Calculated properties

## Na3ScF6 [P21/c], F vacancy, site 4e at 0.15 0.18 0.45
r²SCAN with HSE06 band edges results
number of singly occupied orbitals in the +1 charge state: 0.00
number of singly occupied orbitals in the 0 charge state: 1
number of singly occupied orbitals in the -1 charge state: 0.00

## orthorhombic SrSnO$_{3}$ [#62], native oxygen interstitial
r²SCAN with HSE06 band edges results
remark: further charges may be stable
number of singly occupied orbitals in the +1 charge state: 1
number of singly occupied orbitals in the 0 charge state: 0.00
number of singly occupied orbitals in the -2 charge state: 0.00

## stibioclaudetite (SbAsO$_{3}$) [#14], native arsenic interstitial
r²SCAN+rVV10 with HSE06 band edges results
remark: further charges may be stable
number of singly occupied orbitals in the +3 charge state: 0.00
number of singly occupied orbitals in the +1 charge state: 0.00
number of singly occupied orbitals in the 0 charge state: 1
number of singly occupied orbitals in the -1 charge state: 0.00

## ReI$_{3}$ [#11], hydrogen interstitial defect
r²SCAN+rVV10 with HSE06 band edges results
number of singly occupied orbitals in the +1 charge state: 0.00
number of singly occupied orbitals in the 0 charge state: 1
number of singly occupied orbitals in the -1 charge state: 0.00